| Compound | Symmetry | Case | Theory | Result |
|---|---|---|---|---|
| PbZrO3 | Pbam | Cr on Zr's site | DFT (r2SCAN) | Bader charge of the Cr atom (defect charge +2) 2.25 e; Bader charge of the Cr atom (defect charge +1) 2.17 e; Bader charge of the Cr atom (defect charge 0) 2.06 e; Bader charge of the Cr atom (defect charge -1) 1.87 e; Bader charge of the Cr atom (defect charge -4) 1.18 e |
| Aurivillius-phase Ta2Bi2SrO9 | Cmc21, no. 36 | Bi-site Cr | DFT (r2SCAN) | Bader charge of the Cr atom (defect charge +3) 2.18 e; Bader charge of the Cr atom (defect charge 0) 1.86 e; Bader charge of the Cr atom (defect charge -1) 1.44 e |